Compound, Space group, Method, Mean bond length at the Pd site for 9-fold coordination [Å]
Ca6 Ir3 Pd1 Sr4, P1, r²SCAN, 3.245